Crystal; Space group; Case; Theory; Largest shift of a host atom [Å]
NbPt6Sn; P4/mmm; neutral H interstitial, 32-atom cell; DFT (r2SCAN); 0.090
Pd5CuAl6; P2/m, monoclinic; neutral interstitial O, simulation box of 24 atoms; DFT (PBEsol); 0.449
Zr3Co2In3; P31m, trigonal; neutral interstitial N, simulation box of 24 atoms; DFT (r2SCAN); 0.273
ScAgGa; P31m; neutral H interstitial, 27-atom cell; DFT (r2SCAN); 0.260